Simulation summary

We ran RPBE ΔSCF on r²SCAN+rVV10 geometries on a C atom (in C12H13Ru; bonded to H, 2 C and Ru, and to Ru of the surface) of reacted (benzene)(1,3-cyclohexadiene)ruthenium (split into C12H13Ru (on Al and Ru) and H (on Ru)) on bare RuAl(110) (coverage 1.00 per nm²) (remark: not checked against measurements; other products may be lower) and found that its core-level C 1s binding-energy shift (relative to C bonded to H, 2 C and Ru in gaseous Ru(C6H6)(chd), 1.42, 1.43 and 2.13 Å from its heavy neighbours, after adding the adsorbate-free surface's work function) is -0.40 eV.
We ran r²SCAN ΔSCF on S_C in cubic diamond (carbon) (charge 0, atom: C with 3 C at 1.51 to 1.55 Å and 1 S at 1.74 Å, 1.7 Å from the defect) (remark: such values missed their lab check) and found that its change in carbon 1s binding energy from its perfect-crystal value is 0.34 eV, its initial-state term of ΔEB(C 1s) (defective minus perfect crystal) is 0.57 eV and its ΔEB(C 1s) due to final-state effects (vs. the pristine host) is -0.23 eV.
We ran r²SCAN ΔSCF on r²SCAN+rVV10 geometries on a C atom (in CH2O2; bonded to H and 2 O, and to Si of the surface) of reacted HCOOH (inserted into a surface Si-Si bond) on dimerized Si(100) (2×1) with a monolayer of Cl, one on each dimer atom (adsorbed at an areal density of 0.85/nm²) (remark: not checked against measurements; other products may be lower) and found that its ΔEb(C 1s) relative to the C site with bonds to H and 2 O in an isolated HCOOH molecule is -3.25 eV, its initial-state part of the C 1s shift (relative to C bonded to H and 2 O in gaseous HCOOH) is 0.06 eV and its final-state (screening) part of the C 1s shift (relative to C bonded to H and 2 O in gaseous HCOOH) is -3.31 eV.
When a C atom (in C3H7Cl2Si; bonded to 2 H, C and Si) of reacted Si(nPr)Cl3 (split into C3H7Cl2Si (on O) and Cl (on Hf)) on a-HfO2 with OH coverage of 6.7 nm⁻² (adsorbed at an areal density of 0.84/nm²) is calculated with PBEsol ΔSCF on r²SCAN+rVV10 geometries (remark: not checked against measurements; one small patch, and a learned potential made the glass; other products may be lower), the core-level C 1s binding-energy shift (relative to C bonded to 2 H, C and Si in gaseous Si(nPr)Cl3) is -1.75 eV.
We ran PBEsol ΔSCF on r²SCAN+rVV10 geometries on a C atom (in C2F3O2; bonded to 2 O and C) of the adsorbed product of the step OH* + CF3COOH → O2CCF3* + H2O on α-cristobalite SiO2(101) slab with single (Q3) silanols at a coverage of 4.9 nm⁻² (adsorbed at an areal density of 0.61/nm²) (remark: not checked against measurements; the product may have lower forms; less sure, as electrons probably drifted into a level that the hole pulls down) and found that its chemical shift ΔEb of the carbon 1s binding energy relative to carbon bonded to 2 oxygen atoms and to carbon in CF3COOH vapour is -0.85 eV.
When a C atom (bonded to 2 H and 2 C; C-C 1.51 to 1.52 Å) of intact adsorbed BuSH on Mo(110) surface with a 1/2 ML (2×1) oxygen overlayer in threefold sites (adsorbed at an areal density of 0.89/nm²) is calculated with RPBE ΔSCF on r²SCAN+rVV10 geometries (remark: not checked against measurements; at best metastable, as a reacted form is lower), the core-level C 1s binding-energy shift (relative to C bonded to 2 H and 2 C in gaseous BuSH, 1.52 and 1.53 Å from its heavy neighbours, after adding the adsorbate-free surface's work function) is -0.94 eV.
We ran RPBE ΔSCF on r²SCAN+rVV10 geometries on a C atom (bonded to H, 2 C and Ru; C-C 1.41 to 1.43 Å, C-Ru 2.32 Å; one of 2 alike) of intact adsorbed Ru(EtCp)2 on bare W(110) (coverage 0.88 per nm²) (remark: not checked against measurements; partly dissociated, with a bond stretched by over 18%) and found that its C 1s XPS chemical shift vs. C bonded to H, 2 C and Ru in the free Ru(EtCp)2 molecule (non-hydrogen neighbours at 1.43, 1.43 and 2.18 Å), after addition of the work function of the adsorbate-free surface is -0.47 eV.
When the C_As–C_As complex in CuAu-I ordered In0.5Ga0.5As in P-4m2 (In and Ga in alternate (001) planes (the real alloy is mostly random), charge +2, atom: C with 1 C at 1.26 Å and 1 Ga at 2.09 Å, part of the defect) is calculated with r²SCAN ΔSCF (remark: such values missed their lab check; one k-point can split like atoms by about 0.3 eV), the C 1s core-level binding energy shift relative to substitutional C on the As site in charge state -1 is 1.61 eV, the initial-state contribution to the C 1s core-level shift relative to substitutional C on the As site in charge state -1 is 0.80 eV and the final-state relaxation contribution to the C 1s BE shift (reference: C on the As sublattice at charge -1) is 0.81 eV.
When a C atom (bonded to O and Ru, and to Ti of the surface) of intact adsorbed tricarbonyl(1,3-cyclohexadiene)ruthenium on clean (100)-oriented TiN surface (adsorbed at an areal density of 0.86/nm²) is calculated with RPBE ΔSCF on r²SCAN+rVV10 geometries (remark: not checked against measurements), the core-level C 1s binding-energy shift (relative to C bonded to O and Ru in gaseous Ru(chd)(CO)3, after adding the adsorbate-free surface's work function) is -5.29 eV.
When a C atom (bonded to 3 H and N; one of 8 alike) of intact adsorbed Zr(NMe2)4 on bare Ru(0001) (coverage 0.99 per nm²) is calculated with r²SCAN ΔSCF on r²SCAN+rVV10 geometries (remark: not checked against measurements), the C 1s CLS vs. C bonded to 3 H and N in gaseous tetrakis(dimethylamido)zirconium(IV), aligned to the vacuum level by adding the adsorbate-free slab's work function is -0.42 eV, the initial-state part of the C 1s shift (relative to C bonded to 3 H and N in gaseous Zr(NMe2)4, after adding the adsorbate-free surface's work function) is 1.99 eV and the final-state (screening) part of the C 1s shift (relative to C bonded to 3 H and N in gaseous Zr(NMe2)4, after adding the adsorbate-free surface's work function) is -2.41 eV.
When a C atom (in CH3; bonded to 3 H, and to In of the surface) of reacted (3-dimethylaminopropyl)dimethylindium (split into C6H15InN (on O) and CH3 (on In)) on bare a-InGaZnO4 surface (adsorbed at an areal density of 0.86/nm²) is calculated with HSE06 ΔSCF on r²SCAN+rVV10 geometries (remark: not checked against measurements; one small patch, and a learned potential made the glass; other products may be lower), the core-level C 1s binding-energy shift (relative to C bonded to 3 H and In in gaseous InMe2(dmp)) is 0.84 eV.
We ran r²SCAN ΔSCF on r²SCAN+rVV10 geometries on a C atom (in C2H6N; bonded to 3 H and N; one of 2 alike) of the adsorbed product of the step Hf(NMe2)4 → Hf(NMe2)3* + NMe2* on adsorbate-free Ge(100) with buckled Ge-Ge dimers in a p(2×2) arrangement (adsorbed at an areal density of 0.78/nm²) (remark: not checked against measurements; the product may have lower forms) and found that its C 1s core-level shift with respect to C bound to 3 H and N in gas-phase Hf(NMe2)4 is -0.96 eV, its C 1s BE shift due to initial-state effects, relative to C with bonds to 3 H and N in Hf(NMe2)4 vapor is 0.74 eV and its C 1s binding-energy shift due to final-state effects, relative to carbon bonded to 3 H and N in gaseous tetrakis(dimethylamido)hafnium is -1.70 eV.
We ran HSE06 ΔSCF on r²SCAN+rVV10 geometries on a C atom (in C4H8O; bonded to H, O and C, and to N of the surface) of reacted butanal (inserted into a surface Si-N bond) on a-Si3N4 with 4.3 NH2/nm² and 4.3 NH/nm² (adsorbed at an areal density of 0.86/nm²) (remark: not checked against measurements; one small patch, and a learned potential made the glass; the surface is metastable, as it has a lower form; other products may be lower) and found that its core-level C 1s binding-energy shift (relative to C bonded to H, O and C in gaseous butanal) is -2.77 eV.
We ran RPBE ΔSCF on r²SCAN+rVV10 geometries on a C atom (in C4F6, which has no bond to the surface; bonded to F and 2 C; one of 2 alike) of reacted octafluorocyclobutane (split into C4F6 (with no bond to the surface) and 2 × F (on Si)) on clean NiSi(010) slab (Miller indices referred to the Pnma cell with b shortest) (adsorbed at an areal density of 0.89/nm²) (remark: not checked against measurements; the thin slab distorts; the surface is metastable, as it has a lower form; other products may be lower; a charge-transfer final state, so the main line may lie higher) and found that its core-level C 1s binding-energy shift (relative to C bonded to 2 F and 2 C in gaseous C4F8, after adding the adsorbate-free surface's work function) is -4.88 eV.
We ran r²SCAN ΔSCF on r²SCAN+rVV10 geometries on a C atom (in CH3; bonded to 3 H, and to Ir of the surface) of the adsorbed product of the step InMe3 → InMe2* + Me* on clean Ir(111) surface (adsorbed at an areal density of 0.98/nm²) (remark: not checked against measurements; the product may have lower forms) and found that its C 1s XPS chemical shift vs. gas-phase In(CH3)3 (C bonded to 3 H and In) after adding the surface's pre-adsorption work function is -0.99 eV, its initial-state part of the C 1s shift (relative to C bonded to 3 H and In in gaseous InMe3, after adding the adsorbate-free surface's work function) is 1.59 eV and its final-state (screening) part of the C 1s shift (relative to C bonded to 3 H and In in gaseous InMe3, after adding the adsorbate-free surface's work function) is -2.58 eV.
When a C atom (in a molecule with no bond to the surface; bonded to H and 2 C) of intact adsorbed acetylacetone (enol) on hydroxylated α-Al2O3(0001) termination with 15.3 μ-OH/nm² (adsorbed at an areal density of 0.73/nm²) is calculated with HSE06 ΔSCF on r²SCAN+rVV10 geometries (remark: not checked against measurements), the C 1s core-level shift with respect to the C bound to H and 2 C atoms in gaseous Hacac is -0.78 eV.